Simulation summary

1. aqueous cleavage of the Sn-O bond of Sn(CH3)2(OH)-OSn(OH)2CH3 (a cluster model of a tin-oxo resist) by HF with H3O⁺, reactants plus 3 explicit H2O, preformed etchant complex conc. 1 M, incoming group attaches to the metal first: LC-ωPBE-D3(BJ)/SMD//B3LYP-D4 (remark: this method missed its lab check; includes the metal's uptake of water; the metal may hold too few waters; forms with a further bridge, which can be much lower, were left out) Gibbs energy of the reactant complex relative to the separated reactants (25 °C) -56.0 kJ/mol, Gibbs energy of the first transition state relative to the separated reactants (Sn-F forms and H transfer, 25 °C) -37.6 kJ/mol, Gibbs energy of the intermediate relative to the separated reactants (with the bond whole and a new group other than water on the metal, 25 °C) -69.4 kJ/mol, Gibbs energy of the second transition state relative to the separated reactants (Sn-O forms and Sn-O breaks, 25 °C) -32.8 kJ/mol, Gibbs energy of the product complex relative to the separated reactants (25 °C) -55.3 kJ/mol
2. HF attack on the Si–N bond of Si(SiH₃)₃–NHSiH₃ (SiRN cluster model) in water, 3 added explicit waters, c(etchant) = 1 mol/L, along the associative path: LC-ωPBE-D3(BJ)/SMD//B3LYP-D4 (remark: this method missed its lab check) Gibbs energy of the reactant complex relative to the separated reactants (25 °C) 25.9 kJ/mol, Gibbs energy of the first transition state relative to the separated reactants (Si-F forms, 25 °C) 58.4 kJ/mol, Gibbs energy of the intermediate relative to the separated reactants (adduct, 25 °C) 6.3 kJ/mol, Gibbs energy of the product complex relative to the separated reactants (25 °C) -0.7 kJ/mol
3. Si–Ge oxidation reaction between ClO⁻ and the SiH(OH)₂–GeH₃ molecular cluster model of SiGe in aqueous solution, 3 extra explicit H2O, [etchant] = 1 M, multistep oxidation pathway: PBE0-D3(BJ)/SMD//B3LYP-D4 (remark: this method missed its lab check) Gibbs energy of the reactant complex relative to the separated reactants (25 °C) 8.3 kJ/mol, Gibbs energy of the first transition state relative to the separated reactants (Si-O forms, 25 °C) 36.6 kJ/mol, Gibbs energy of the intermediate relative to the separated reactants (adduct, 25 °C) 26.4 kJ/mol, Gibbs energy of the second transition state relative to the separated reactants (Ge-O forms, Si-Ge breaks and O-Cl breaks, 25 °C) 31.9 kJ/mol, Gibbs energy of the product complex relative to the separated reactants (25 °C) -426.7 kJ/mol
4. reaction of aqueous HF₂⁻ with Sn(OH)₃–OIn(OH)₂(H₂O) breaking the Sn–O bond (cluster model of an oxide of In, Ga, Zn or Sn, e.g. IGZO or ITO), plus 3 explicit H2O, etchant conc. 1 M, route beginning with attachment of the incoming group to the metal: ωB97M-V/C-PCM//B3LYP-D4 (remark: this method missed its lab check; includes the metal's uptake of water; the metal may hold too few waters; forms with a further bridge, which can be much lower, were left out) Gibbs energy of the reactant complex relative to the separated reactants (25 °C) -103.5 kJ/mol, Gibbs energy of the first transition state relative to the separated reactants (Sn-F forms, 25 °C) -76.0 kJ/mol, Gibbs energy of the first intermediate relative to the separated reactants (with the bond whole and a new group other than water on the metal, 25 °C) -146.5 kJ/mol, Gibbs energy of the second transition state relative to the separated reactants (Sn-F forms, 25 °C) -103.7 kJ/mol, Gibbs energy of the second intermediate relative to the separated reactants (with the bond whole and a new group other than water on the metal, 25 °C) -171.7 kJ/mol
5. the aqueous cleavage of the Si-Ge bond of Si(GeH3)3-GeH3 (a cluster model of SiGe) by HF2⁻ with NH4⁺, 3 further explicit waters, etchant at 1 mol/L, its parts already together, direct path with no adduct: ωB97M-V/C-PCM//B3LYP-D4 (remark: this method missed its lab check) Gibbs energy of the reactant complex relative to the separated reactants (25 °C) 53.0 kJ/mol, Gibbs energy of the first transition state relative to the separated reactants (Si-F forms, Si-Ge breaks and H transfer, 25 °C) 122.5 kJ/mol, Gibbs energy of the intermediate relative to the separated reactants (with the bond broken and a new group on the center, 25 °C) 116.9 kJ/mol, Gibbs energy of the second transition state relative to the separated reactants (H transfer, 25 °C) 121.8 kJ/mol, Gibbs energy of the product complex relative to the separated reactants (25 °C) 8.0 kJ/mol
6. breaking of the Sc-N bond in a cluster model of ScN, Sc(OH)F(H₂O)-NHSc(OH)₂(H₂O), on reaction with H₃PO₄ in the aqueous phase, plus 3 explicit H2O, etchant conc. 1 M, route beginning with attachment of the incoming group to the metal: PBE0-D3(BJ)/SMD//B3LYP-D4 (remark: this method missed its lab check; includes the metal's uptake of water; the metal may hold too few waters; forms with a further bridge, which can be much lower, were left out) Gibbs energy of the reactant complex relative to the separated reactants (25 °C) -110.7 kJ/mol, Gibbs energy of the first transition state relative to the separated reactants (Sc-O forms, 25 °C) -92.9 kJ/mol, Gibbs energy of the intermediate relative to the separated reactants (with the bond whole and a new group other than water on the metal, 25 °C) -137.3 kJ/mol, Gibbs energy of the second transition state relative to the separated reactants (Sc-N breaks and H transfer, 25 °C) -92.3 kJ/mol, Gibbs energy of the product complex relative to the separated reactants (25 °C) -202.4 kJ/mol
7. the aqueous cleavage of the Si-N bond of Si(NH2)3-NH2 (a cluster model of silicon nitride) by HF2⁻, no further explicit waters, etchant at 1 mol/L, associative path: DLPNO-CCSD(T)/CBS//B3LYP-D4 plus ωB97M-V/SMD solvation (remark: this method missed its lab check; with so few waters the separated reactants lie too high, so the etchant seems too reactive) Gibbs energy of the reactant complex relative to the separated reactants (25 °C) 19.6 kJ/mol, Gibbs energy of the first transition state relative to the separated reactants (Si-F forms, 25 °C) 72.9 kJ/mol, Gibbs energy of the first intermediate relative to the separated reactants (adduct, 25 °C) 0.3 kJ/mol, Gibbs energy of the second intermediate relative to the separated reactants (adduct, 25 °C) 0.6 kJ/mol, Gibbs energy of the second transition state relative to the separated reactants (Si-N breaks, 25 °C) 25.8 kJ/mol, Gibbs energy of the product complex relative to the separated reactants (25 °C) -47.8 kJ/mol
8. aqueous cleavage of the Ge-Ge bond of Ge(OH)2-Ge on an edge of a ten-atom cage cut from germanium and capped with H, as on a (100) face (a cluster model of germanium) by water, direct mechanism in pure water, no adduct, 3 extra explicit H2O: LC-ωPBE-D3(BJ)/SMD//B3LYP-D4 (remark: this method missed its lab check) Gibbs energy of the reactant complex relative to the separated reactants (25 °C) 7.2 kJ/mol, Gibbs energy of the intermediate relative to the separated reactants (with the bond broken and a new group on the center, 25 °C) 144.4 kJ/mol, Gibbs energy of the second transition state relative to the separated reactants (H transfer, 25 °C) 138.4 kJ/mol, Gibbs energy of the product complex relative to the separated reactants (25 °C) 28.5 kJ/mol
9. Si-O bond breaking by H₂F₃⁻(aq) in SiO₂ modeled as a Si(OSiH₃)₃-OSiH₃ cluster, 3 added explicit waters, c(etchant) = 1 mol/L, along the associative path: r2SCAN-D4/SMD//B3LYP-D4 (remark: this method missed its lab check) Gibbs energy of the reactant complex relative to the separated reactants (25 °C) 27.6 kJ/mol, Gibbs energy of the first transition state relative to the separated reactants (Si-F forms, 25 °C) 43.8 kJ/mol, Gibbs energy of the first intermediate relative to the separated reactants (adduct, 25 °C) 28.1 kJ/mol, Gibbs energy of the second transition state relative to the separated reactants (H transfer, 25 °C) 42.7 kJ/mol, Gibbs energy of the second intermediate relative to the separated reactants (adduct, 25 °C) 41.0 kJ/mol, Gibbs energy of the third transition state relative to the separated reactants (Si-O breaks, 25 °C) 51.7 kJ/mol
10. Sn–O bond cleavage by F⁻ in the tin silicate cluster model SnF₃-OSi(OH)₃ in aqueous solution, plus 3 explicit H2O, etchant conc. 1 M, route beginning with attachment of the incoming group to the metal: r2SCAN-D4/SMD//B3LYP-D4 (remark: this method missed its lab check; includes the metal's uptake of water; the metal may hold too few waters; forms with a further bridge, which can be much lower, were left out) Gibbs energy of the reactant complex relative to the separated reactants (25 °C) -162.5 kJ/mol, Gibbs energy of the first transition state relative to the separated reactants (Sn-F forms and 2 H transfers, 25 °C) -106.7 kJ/mol, Gibbs energy of the first intermediate relative to the separated reactants (with the bond whole and a new group other than water on the metal, 25 °C) -177.7 kJ/mol, Gibbs energy of the second transition state relative to the separated reactants (H transfer, 25 °C) -152.6 kJ/mol, Gibbs energy of the second intermediate relative to the separated reactants (with the bond whole and a new group other than water on the metal, 25 °C) -156.2 kJ/mol, Gibbs energy of the product complex relative to the separated reactants (25 °C) -163.2 kJ/mol
11. the aqueous cleavage of the Si-N bond of Si(OH)2-NH in the ring Si(OH)2NH(SiH2NH) (a cluster model of silicon nitride) by HF with H3O⁺, 3 further explicit waters, etchant at 1 mol/L, its parts already together, associative path: PBE0-D3(BJ)/SMD//B3LYP-D4 (remark: this method missed its lab check) Gibbs energy of the reactant complex relative to the separated reactants (25 °C) -15.0 kJ/mol
12. Ge-Si bond breaking by HF₂⁻(aq) in SiGe modeled as a GeH₂(SiH₃)-SiH₃ cluster, with 6 extra water molecules treated explicitly, 1 mol L⁻¹ etchant, direct pathway involving no adduct: r2SCAN-D4/SMD//B3LYP-D4 (remark: this method missed its lab check) Gibbs energy of the reactant complex relative to the separated reactants (25 °C) 27.2 kJ/mol, Gibbs energy of the transition state relative to the separated reactants (Si-F forms, Ge-F forms, Ge-Si breaks and H transfer, 25 °C) 161.7 kJ/mol, Gibbs energy of the product complex relative to the separated reactants (25 °C) 34.6 kJ/mol
13. SiON wet-etch step in which HF cleaves the Si-N bond of the model cluster Si(OSiH₃)₂(OH)-NHSiH₃ in water, 3 added explicit waters, c(etchant) = 1 mol/L, along the associative path: ωB97M-V/SMD//B3LYP-D4 (remark: this method missed its lab check) Gibbs energy of the reactant complex relative to the separated reactants (25 °C) 19.8 kJ/mol
14. aqueous cleavage of the Si-H bond of Si-H on the dimer of a nine-atom cage cut from Si(100) and capped with H (a cluster model of silicon) by HF with H3O⁺, 1 M pre-complexed etchant, +3 explicit H2O, direct reaction, no adduct formed: PBE0-D3(BJ)/SMD//B3LYP-D4 (remark: this method missed its lab check) Gibbs energy of the reactant complex relative to the separated reactants (25 °C) 26.5 kJ/mol, Gibbs energy of the transition state relative to the separated reactants (Si-F forms, Si-H breaks and H transfer, 25 °C) 130.3 kJ/mol
15. Si–O bond cleavage in SiH(OH)₂–OSiH₃ (hydrogen silsesquioxane cluster model) by HF with H₃O⁺ in aqueous solution, microsolvated by 3 additional H2O, c(preassociated etchant) = 1 mol/L, associative path: PBE0-D3(BJ)/SMD//B3LYP-D4 (remark: this method missed its lab check) Gibbs energy of the reactant complex relative to the separated reactants (25 °C) 17.7 kJ/mol
16. Si–Ge bond cleavage in SiH₂(GeH₃)-GeH₃ (a cluster model of SiGe) by F⁻ in aqueous solution, 1 extra explicit H2O, 1 M etchant, associative mechanism: ωB97M-V/SMD//B3LYP-D4 (remark: this method missed its lab check; with so few waters the separated reactants lie too high, so the etchant seems too reactive) Gibbs energy of the reactant complex relative to the separated reactants (25 °C) 27.8 kJ/mol, Gibbs energy of the first transition state relative to the separated reactants (Si-F forms, 25 °C) 29.1 kJ/mol, Gibbs energy of the first intermediate relative to the separated reactants (adduct, 25 °C) 4.2 kJ/mol, Gibbs energy of the second intermediate relative to the separated reactants (with the bond broken and a new group on the center, 25 °C) 22.2 kJ/mol, Gibbs energy of the third intermediate relative to the separated reactants (with the bond broken and a new group on the center, 25 °C) 24.7 kJ/mol, Gibbs energy of the fourth transition state relative to the separated reactants (H transfer, 25 °C) 39.8 kJ/mol
17. Si–O bond cleavage in the aluminum silicate cluster model SiF₃–OAl(OH)₂(H₂O) by F⁻ in aqueous solution, 3 added explicit waters, c(etchant) = 1 mol/L, along the associative path: ωB97M-V/C-PCM//B3LYP-D4 (remark: this method missed its lab check; includes the metal's uptake of water; the metal may hold too few waters; forms with a further bridge, which can be much lower, were left out) Gibbs energy of the reactant complex relative to the separated reactants (25 °C) -31.7 kJ/mol, Gibbs energy of the first transition state relative to the separated reactants (Si-F forms, 25 °C) -20.1 kJ/mol, Gibbs energy of the first intermediate relative to the separated reactants (adduct, 25 °C) -42.0 kJ/mol, Gibbs energy of the second transition state relative to the separated reactants (H transfer, 25 °C) -30.7 kJ/mol, Gibbs energy of the second intermediate relative to the separated reactants (adduct, 25 °C) -36.6 kJ/mol, Gibbs energy of the third transition state relative to the separated reactants (Si-O forms, 25 °C) -26.4 kJ/mol
18. the aqueous cleavage of the Si-O bond of Si(OH)2F-OSiH3 (a cluster model of SiO2) by F⁻, 2 further explicit waters, etchant at 1 mol/L, associative path: ωB97M-V/C-PCM//B3LYP-D4 (remark: this method missed its lab check) Gibbs energy of the reactant complex relative to the separated reactants (25 °C) -6.5 kJ/mol, Gibbs energy of the first transition state relative to the separated reactants (Si-F forms, 25 °C) 4.3 kJ/mol, Gibbs energy of the intermediate relative to the separated reactants (adduct, 25 °C) -18.2 kJ/mol, Gibbs energy of the second transition state relative to the separated reactants (Si-O breaks, 25 °C) 36.7 kJ/mol, Gibbs energy of the product complex relative to the separated reactants (25 °C) -5.5 kJ/mol
19. Si(NHSiH₃)₂(NH₂)-NH₂ + N(CH₃)₄⁺/OH⁻ reaction in water (Si–N cleavage, silicon nitride cluster model), microsolvated by 3 additional H2O, c(preassociated etchant) = 1 mol/L, associative path: PBE0-D3(BJ)/SMD//B3LYP-D4 (remark: this method missed its lab check) Gibbs energy of the reactant complex relative to the separated reactants (25 °C) 17.4 kJ/mol, Gibbs energy of the first transition state relative to the separated reactants (Si-O forms, 25 °C) 51.8 kJ/mol, Gibbs energy of the first intermediate relative to the separated reactants (adduct, 25 °C) 25.9 kJ/mol, Gibbs energy of the second intermediate relative to the separated reactants (adduct, 25 °C) 13.1 kJ/mol, Gibbs energy of the third transition state relative to the separated reactants (Si-N breaks, 25 °C) 17.8 kJ/mol, Gibbs energy of the product complex relative to the separated reactants (25 °C) -52.6 kJ/mol
20. Si–O cleavage reaction Si(CH₃)₂(OH)–OSi(OH)₃ + HF + HCl in water (cluster model of low-k OSG), microsolvated by 3 additional H2O, c(preassociated etchant) = 1 mol/L, associative path: LC-ωPBE-D3(BJ)/SMD//B3LYP-D4 (remark: this method missed its lab check) Gibbs energy of the reactant complex relative to the separated reactants (25 °C) 3.3 kJ/mol, Gibbs energy of the first transition state relative to the separated reactants (Si-F forms and 2 H transfers, 25 °C) 46.9 kJ/mol, Gibbs energy of the intermediate relative to the separated reactants (adduct, 25 °C) 46.1 kJ/mol, Gibbs energy of the second transition state relative to the separated reactants (Si-O breaks and 2 H transfers, 25 °C) 58.2 kJ/mol, Gibbs energy of the product complex relative to the separated reactants (25 °C) -1.7 kJ/mol
21. the aqueous cleavage of the Si-N bond of Si(NH2)(OH)2-N(SiH3)2 (a cluster model of silicon nitride) by F⁻ with NH4⁺, 3 further explicit waters, etchant at 1 mol/L, its parts already together, associative path: ωB97M-V/C-PCM//B3LYP-D4 (remark: this method missed its lab check) Gibbs energy of the reactant complex relative to the separated reactants (25 °C) 24.6 kJ/mol, Gibbs energy of the first transition state relative to the separated reactants (Si-F forms and H transfer, 25 °C) 58.0 kJ/mol, Gibbs energy of the first intermediate relative to the separated reactants (adduct, 25 °C) 3.8 kJ/mol, Gibbs energy of the second transition state relative to the separated reactants (Si-O forms and H transfer, 25 °C) 35.9 kJ/mol, Gibbs energy of the second intermediate relative to the separated reactants (adduct, 25 °C) 12.1 kJ/mol, Gibbs energy of the third transition state relative to the separated reactants (H transfer, 25 °C) 36.7 kJ/mol
22. Sn-O bond breaking by HF₂⁻(aq) in SnO modeled as a Sn(OH)-OSnOH cluster, plus 3 explicit H2O, etchant conc. 1 M, route beginning with attachment of the incoming group to the metal: ωB97M-V/SMD//B3LYP-D4 (remark: this method missed its lab check; includes the metal's uptake of water; the metal may hold too few waters; forms with a further bridge, which can be much lower, were left out) Gibbs energy of the reactant complex relative to the separated reactants (25 °C) -70.8 kJ/mol, Gibbs energy of the first transition state relative to the separated reactants (Sn-F forms and H transfer, 25 °C) -63.2 kJ/mol, Gibbs energy of the first intermediate relative to the separated reactants (with the bond whole and a new group other than water on the metal, 25 °C) -94.2 kJ/mol, Gibbs energy of the second transition state relative to the separated reactants (Sn-F forms and Sn-O breaks, 25 °C) -78.4 kJ/mol, Gibbs energy of the second intermediate relative to the separated reactants (with the bond whole and a new group other than water on the metal, 25 °C) -115.5 kJ/mol, Gibbs energy of the product complex relative to the separated reactants (25 °C) -92.8 kJ/mol
23. the aqueous cleavage of the Si-N bond of Si(NH2)F2-N(SiH3)2 (a cluster model of silicon nitride) by water (helped by NH3), 3 further explicit waters, etchant at 1 mol/L, associative path: ωB97M-V/C-PCM//B3LYP-D4 (remark: this method missed its lab check) Gibbs energy of the reactant complex relative to the separated reactants (25 °C) 37.0 kJ/mol, Gibbs energy of the first transition state relative to the separated reactants (Si-O forms, 25 °C) 40.8 kJ/mol, Gibbs energy of the first intermediate relative to the separated reactants (adduct, 25 °C) 34.5 kJ/mol, Gibbs energy of the second intermediate relative to the separated reactants (adduct, 25 °C) -12.6 kJ/mol, Gibbs energy of the third transition state relative to the separated reactants (H transfer, 25 °C) -4.2 kJ/mol, Gibbs energy of the third intermediate relative to the separated reactants (adduct, 25 °C) -14.4 kJ/mol
24. Si–Si bond of the Si cluster SiHF₂–SiH₃ oxidized by aqueous H₂O₂ in the presence of F⁻, stepwise oxidation mechanism, with 3 additional explicit waters, etchant as a preformed complex at 1 M: ωB97M-V/C-PCM//B3LYP-D4 (remark: this method missed its lab check) Gibbs energy of the reactant complex relative to the separated reactants (25 °C) 13.2 kJ/mol, Gibbs energy of the first intermediate relative to the separated reactants (adduct, 25 °C) 7.7 kJ/mol, Gibbs energy of the second transition state relative to the separated reactants (3 H transfers, 25 °C) 35.4 kJ/mol, Gibbs energy of the second intermediate relative to the separated reactants (adduct, 25 °C) 1.0 kJ/mol, Gibbs energy of the third transition state relative to the separated reactants (Si-O forms, Si-Si breaks, O-O breaks and 3 H transfers, 25 °C) 35.3 kJ/mol, Gibbs energy of the product complex relative to the separated reactants (25 °C) -571.2 kJ/mol